DFT results

Ba4TiIr2O12(0001) surface (#166)
functional: r²SCAN
surface energy: 0.45 J/m²

Ti2VGa(110) surface (#63)
functional: GGA-PBEsol
surface energy: 2.01 J/m²

ZrFe2Co6Al3 (Immm), (110) surface
functional: r²SCAN
surface energy: 2.55 J/m²

SrMn3O4(111) surface (#215)
functional: r²SCAN
remark: may be polar
surface energy: 0.85 J/m²

BaPd4Sn12(310) surface (#204)
functional: r²SCAN
surface energy: 0.74 J/m²

La8Ir5Cu(100) surface (#82)
functional: r²SCAN
surface energy: 0.91 J/m²

BeV2O6 (P2), (011) surface
functional: r²SCAN
surface energy: 0.52 J/m²

HfTiC (P4/mmm), (001) surface
functional: r²SCAN
surface energy: 2.13 J/m²